First-principles data

an adlayer of atomic F on N-terminated ε-TaN(10-11), 1.12 nm² cell / rev-vdW-DF2 / φ (coverage 0.9 nm⁻²): 4.61 eV / average Bader charge per adsorbate at a coverage of 0.9 nm⁻²: -0.68 e / φ (coverage 3.6 nm⁻²): 5.53 eV / average Bader charge per adsorbate at a coverage of 3.6 nm⁻²: -0.66 e / φ (coverage 7.1 nm⁻²): 6.27 eV / average Bader charge per adsorbate at a coverage of 7.1 nm⁻²: -0.67 e
polar orthorhombic (Pca21) ZrO2 with Be on 6.25% of the cation sites and compensating vacancies on 3.12% of the O sites, stress-free, one quasi-random Zr30Be2O62 cell, uniform polarization reversal through the tetragonal structure / HSE06 on r2SCAN+rVV10 geometries (remark: not checked against measurements; the tetragonal structure is distorted; the reversed state isn't stable) / barrier to reach the tetragonal phase: 32.2 meV per formula unit
Si₀.₅Ge₀.₅(100)(2×1) at 1 ML Cl coverage (one Cl on each dimer atom), reaction Cl* + GeH4 → H* + GeH3Cl, A = 1.22 nm², P = 10 Pa / transition-state theory on HSE06-D3(BJ)//r2SCAN+rVV10 (remark: r2SCAN+rVV10 missed its lab check on sticking probabilities; one random arrangement of the alloy) / Arrhenius Ea of the reaction from the adsorbed state at 250 °C: 1.31 eV / lg(k/s⁻¹) for the reaction starting from the adsorbed state, 250 °C: -1.6 / log10 of the backward rate constant (s⁻¹) at 250 °C: 1.6 / log10 γ (γ = reaction probability per collision) at 250 °C: -14.2
gas-phase dissociation Si2 → Si + Si, parent molecule: disilicon / ωB97M-V//ωB97X-D3(BJ) (remark: not checked against measurements) / ΔE_diss(0 K): 3.33 eV
IGZO (P2/m, monoclinic), Fe_{Ga}, Ga and Zn ordered in rows, charge +1, spin 2, about Cs symmetry, nucleus: In with 6 O at 2.13 to 2.33 Å, 3.66 Å from the atom with the most spin, mean of 2 alike / DD-PBE0 on HSE06 geometries (remark: the sign means little, as η is near 1) / ¹¹⁵In nuclear quadrupole coupling constant: 191 MHz
zirconium disilicide (Cmcm, orthorhombic), Fᵢ / PBEsol + defect scattering theory (remark: not checked against measurements; a host atom left its site as it relaxed) / average residual resistivity per at.% over crystal directions, dilute limit: 26.3 μΩ cm per at.%
B interstitial inside the layer of free-standing monolayer 2H-MoS₂ / DFT-HSE06 (remark: the same atoms are lower as another defect; not checked against measurements) / binding energy of the free neutral atom to the sheet (positive if bound): 2.55 eV
gas-phase ligand-exchange reaction Pt(CH₃)₂(CO)₂ + AlCl₃ → Pt(CH₃)Cl(CO)₂ + Al(CH₃)Cl₂ / CCSD(T)//ωB97X-D3(BJ) (remark: not checked against measurements) / ΔHr(T = 298 K): 44.1 kJ/mol
a single Ru adatom on Ti(0001) under 1.5% of biaxial compression / RPBE (remark: not checked against measurements) / ΔE_hop, easy direction: 0.267 eV
gas-phase reaction Sb(OMe)3 + H2O → Sb(OH)(OMe)2 + MeOH / ωB97M-V//PBE0-D3(BJ) (remark: not checked against measurements; the barrier from the reactants' complex may be much higher) / one-step enthalpic barrier at 298 K, measured from the isolated reactants: 36.3 kJ/mol / one-step Gibbs free energy barrier at 298 K and 1 bar relative to the separated reactants: 85 kJ/mol / one-step Gibbs free energy barrier at 500 K and 1 bar relative to the separated reactants: 118 kJ/mol / one-step Gibbs free energy barrier at 700 K and 1 bar relative to the separated reactants: 150 kJ/mol
gas-phase dissociative electron attachment e⁻ + Ti(OiPr)4 → Ti(OiPr)3⁻ + OiPr / B2GP-PLYP-D3(BJ)//ωB97X-D3(BJ) (remark: not checked against measurements) / thermodynamic energy threshold E_thr at 0 K: 4.34 eV
loss of one H atom from adsorbed CHCCHC to the Al/Ir-terminated IrAl(110) surface, leaving CCHCC* and H* / r2SCAN+rVV10//rev-vdW-DF2 (remark: not checked against measurements) / ΔrE for separately adsorbed species: 0.39 eV
amorphous In-Ga-Zn oxide (In:Ga:Zn = 1:3:2), O atom (bonded to 1 In, 1 Ga and 2 Zn; 2.96 Å from the defect) at interstitial H (charge +1; as a hydroxyl; nearest metals Zn at 2.5 Å, In at 2.7 Å, Zn at 2.8 Å, Ga at 3.0 Å and Zn at 3.0 Å) / HSE06 on r2SCAN geometries (remark: such values missed their lab check; a learned potential made the glass) / ¹⁷O QCC (C_Q): -4.58 MHz
non-crystalline In–Ga–Zn oxide with [In]:[Ga]:[Zn] = 5:1:6, O atom (neighbours Ga at 1.84 Å (which has 3 O), Zn at 2.07 Å (5 O), In at 2.21 Å (5 O), In at 2.56 Å (5 O); 2.49 Å from the defect) at an O vacancy holding one H (charge 0; as H on metal; the missing O was bonded to 3 In and 1 Ga; nearest metals In at 2.2 Å, Ga at 2.5 Å, In at 2.7 Å, In at 2.9 Å and Zn at 3.4 Å) / DFT-r2SCAN (remark: not checked against measurements; a learned potential made the glass; it may ionize in a larger cell; this form is never the stable one in HSE06) / A_iso(¹⁷O): -44.2 MHz / principal value of A(¹⁷O) with the smallest magnitude: -33.2 MHz / intermediate-magnitude principal component of the oxygen-17 hyperfine interaction: -33.3 MHz / largest-magnitude ¹⁷O A-tensor principal component: -66.1 MHz
carbon dangling bond (C on a top-layer Si site, with three C neighbors) near the interface between SiO₂ and the polar faces of 4H-SiC (model 4), 1.1 Å deep in 4H-SiC, interface 1, Si-face (0001) 4H-SiC/SiO₂ / TASK (remark: one site in one model; the same calculation in HSE06 failed its lab check) / effective correlation energy U for defect charge q = 0: 1.91 eV
CaF2 (Fm-3m), Ta on Ca's site / DD-RSH-CAM (remark: this charge state isn't settled) / closest tantalum–fluorine distance, charge state +3: 1.97 Å / Ta dopant offset from the lattice site at q = +3: 0.04 Å / closest tantalum–fluorine distance, charge state +2: 2.05 Å / Ta dopant offset from the lattice site at q = +2: 0.01 Å / closest tantalum–fluorine distance, charge state +1: 2.19 Å / Ta dopant offset from the lattice site at q = +1: 0.00 Å
gaseous MoCl4I⁻, triplet, anion of: tetrachloroiodomolybdenum / ωB97X-D3(BJ) / zero-point vibrational energy (ZPVE): 0.158 eV / lowest harmonic vibrational frequency: 67 1/cm / highest harmonic frequency ω_max: 425 1/cm
bare W(110), reaction MoOCl4 → MoOCl3* + Cl* at a full inhibitor layer of butylphosphonic acid (bound by BuPO3H2 → PC4H10O3* + ½ H2; 5.4 per nm²), 1.48 nm² cell, gas at 10 Pa / transition-state theory on rev-vdW-DF2//r2SCAN+rVV10 (remark: not checked against measurements; each molecule is taken to wait as the bound ion; from a constrained structure, not a true saddle; the adsorbed precursor is ionized, so this holds only at about one per cell; the inhibitors move aside, over an unknown barrier; the top may be a constrained point on the way into the layer; with estimated vibrations) / Arrhenius Ea of the reaction from the adsorbed state at 400 °C: 1.56 eV / lg(k/s⁻¹) for the reaction starting from the adsorbed state, 400 °C: 0.5 / log10 of the forward turnover frequency in s⁻¹ at 400 °C, neglecting the reverse reaction: 0.4
Cl substitution for Al at the (101)[010] symmetric tilt GB in CuAl2 (θ phase), segregation site: most compressed Al, boundary area per solute atom = 0.92 nm² / DFT-r2SCAN (remark: not checked against measurements; a lower structure of the clean boundary exists; the solute relaxes over 1 Å off that site) / energy of the segregated solute minus that of the solute on a substitutional site in bulk CuAl₂: -0.43 eV
silylating agent trimethylchlorosilane adsorbed on unpassivated molybdenum (110), molecular adsorbate, areal density 0.89 nm⁻² / vdW-DF2 (remark: at best metastable, as a reacted form is lower in r2SCAN+rVV10) / shortest bond length between an Cl atom of the adsorbate and an Mo atom of the surface: 2.91 Å
reaction RuO₃(OH)* + H* → RuO₃* + H₂O* on the Ru(10-15) surface / optB88-vdW//rev-vdW-DF2 (remark: the same calculation in rev-vdW-DF2 missed its lab check; the saddle is only one stage's, and another may be higher; DFT didn't follow the whole path) / ETS − EIS, with the reactants adsorbed separately as the initial state: 1.19 eV
amorphous SiO₂ surface with 4.1 OH nm⁻², etch step (*O)SiF3 + HF(g) + H2O(g) → *OH + H2O(g) + SiF4(g) (HF breaking the last Si-O back bond, with H2O as the proton's relay; once the site has reacted with 1 HF), initial bond lengths at one Si site: Si–F 1.56, 1.57, 1.57 Å, Si–O 1.59 Å, cell area 1.45 nm² / ωB97M-V//r2SCAN+rVV10 with a CCSD(T) cluster correction (remark: r2SCAN+rVV10 missed its lab check on barriers; a barrierless path may exist; one patch of a glass that a learned potential made; one site of one small amorphous model; the surface is metastable, as it has a lower form) / activation barrier relative to the adsorbed state: 0.53 eV / energy of the transition state relative to the isolated reactants: -0.62 eV / reverse barrier from an intermediate: 0.28 eV / overall activation barrier including product desorption (maximum energy increase from any state to a subsequent one): 1.07 eV
isolated neutral V–Tc atom pair, lowest-energy state found, with respect to the isolated atoms / scalar-relativistic LDA (remark: not checked against measurements) / potential energy of interaction with the atoms 0.25 Å apart: 10133.1 eV / potential energy of interaction with the atoms 0.3 Å apart: 6713.5 eV / potential energy of interaction with the atoms 0.35 Å apart: 4477.4 eV / potential energy of interaction with the atoms 0.4 Å apart: 3113.7 eV / potential energy of interaction with the atoms 0.45 Å apart: 2234.8 eV / potential energy of interaction with the atoms 0.5 Å apart: 1637.7 eV
EtCOOH adsorbed on Ir(111), with a quarter layer of O in fcc hollows (2×2), molecular adsorbate, areal density 0.98 nm⁻² / r2SCAN+rVV10 (remark: at best metastable, as a reacted form is lower in r2SCAN+rVV10) / shortest bond length between an O atom of the adsorbate and an Ir atom of the surface: 2.11 Å / shortest H-bond donated by the adsorbate (O–H···O, H···acceptor distance): 1.60 Å / largest Δd(C-O) on adsorption: -0.055 Å / largest Δd(O-H) on adsorption: 0.034 Å
LuAgSn (P6₃mc, hexagonal), cell and coordinates from the r²SCAN meta-GGA / LAK / (ρ₀λ)_a, constant mean free path: 49.2 ×10⁻¹⁶ Ω m² / ρ₀λ product along c (constant mean free path approximation): 109 ×10⁻¹⁶ Ω m² / resistivity-mean free path product ρλ in the constant-λ approximation (from the orientationally averaged conductivity): 60.1 ×10⁻¹⁶ Ω m²
copper (Fm-3m, cubic), substitutional-interstitial Mo-N pair (Mo on the Cu site), supercell of 108 sites, pair distance 4.10 Å, 1 shared host neighbour, N with 6 neighbouring Cu / DFT-r2SCAN (remark: not checked against measurements) / pair binding energy (positive when binding is favorable): 0.052 eV
Al-terminated P-3m1 Pt2Al3(0001) with a flat, clean surface, cut with its top layer 0.97 Å above the next (Pt) layer, primitive surface cell / r2SCAN + Boltzmann transport (remark: this method missed its lab check on pure metals) / 1 − p, with p the Fuchs specularity parameter (0 for specular reflection): 0.085 / (ρ − ρ_bulk)·d per surface of a thick film: 1.79 μΩ cm nm / complement of the specularity parameter, 1 - p, before structural relaxation (0 for specular scattering): 0.081 / Δρ·d per surface, thick-film limit, p = 0: 20.95 μΩ cm nm
H₃PO₄-mediated Si–O bond hydrolysis in SiF₃–OSiH₃ (SiO₂ cluster model) in water, microsolvated by 3 extra waters, 1 mol/L etchant, associative route / ωB97M-V/C-PCM//B3LYP-D4 (remark: this method missed its lab check; in ωB97M-V/SMD it lies below a neighboring minimum, so is no barrier from that side) / relative Gibbs energy of TS2 (hydrogen transfer, 25 °C, separated reactants as zero): 23.4 kJ/mol / Gibbs free energy change at 25 °C from the isolated reactants to the third transition state (transfer of hydrogen): 29.7 kJ/mol
Pca2₁ HfO₂ with Lu on 3.12% and Nb on 3.12% of the cation sites, stress-free, single Hf₃₀LuNbO₆₄ special quasirandom structure, lowest-barrier path found without constraints for polarization reversal in 32 formula units / DFT (LDA) (remark: not checked against measurements) / ferroelectric switching barrier: 58.0 meV per formula unit
surface reaction MoO(OH)_ads + H_ads → MoO_ads + H₂O_ads on Si-terminated Mo₃Si(110) / r2SCAN+rVV10//rev-vdW-DF2 (remark: this method puts whole depositions too far uphill) / ΔrE for separately adsorbed species: 0.79 eV
rutile TiO2 with 2 Al for Ti and 1 O vacancy in 16 formula units, lowest arrangement found, (110) film clamped to the lattice of IrO2, space group Cm, the ideal rutile cell's axes a ≤ b, single domain at 0 K and fixed strain / DFT-PBEsol (remark: the same calculation in r2SCAN+rVV10 missed its lab check; the rutile cell can't hold a distortion that may lower it; for one orientation of the dopants; the cell is polar, so this may be a frozen ferroelectric's response; r2SCAN+rVV10 missed a lab check of how strain shifts anatase's soft mode; undoped rutile TiO2 comes out much too soft) / electric-field-induced polarisation at 1 MV/cm along the softer of the two film-normal directions: 4.27 μC/cm2 / out-of-plane energy storage density at 1 MV/cm (softer polarity): 2.12 J/cm³
silicon-I, Cᵢ–B_{Si} complex, spin-1/2 center with charge 0 and roughly C_2v symmetry / r2SCAN on HSE06 geometries / spin population summed over all B atoms: 0.00 electrons / spin population summed over all C atoms: 0.55 electrons / spin population summed over all Si atoms: 0.46 electrons